r2SCAN meta-GGA run on HoOs2Si2 (space group I4/mmm, tetragonal), (001) slab, outermost layer half a plane of Ho, subsurface Si finished: surface energy = 1.72 J/m²